Computed values

At the DFT (r2SCAN) level, Zr5TaRu4 (space group P4/mmm) shows an absorption cross section per unit volume of a small sphere in water from 400 to 700 nm of 12 μm²/μm³ and an absorption cross section per unit volume of a small sphere in water from 700 to 1350 nm of 4.6 μm²/μm³.
At the DFT (r2SCAN) level, hafnium nickel silicide (HfNi₄Si₂) (space group P4₂/mnm) shows an absorption cross section per unit volume of a small sphere in water from 400 to 700 nm of 21 μm²/μm³ and an absorption cross section per unit volume of a small sphere in water from 700 to 1350 nm of 4.8 μm²/μm³.
According to DFT (r2SCAN), the Ca-Cu-Ga compound Ca₂Cu₃Ga₆ (space group P6̄2m) has an absorption cross section per unit volume of a small sphere in water from 400 to 700 nm of 17 μm²/μm³ and an absorption cross section per unit volume of a small sphere in water from 700 to 1350 nm of 3.4 μm²/μm³.
At the DFT (r2SCAN) level, CrB-type strontium monogermanide shows an absorption cross section per unit volume of a small sphere in water from 400 to 700 nm of 9.1 μm²/μm³ and an absorption cross section per unit volume of a small sphere in water from 700 to 1350 nm of 7.2 μm²/μm³.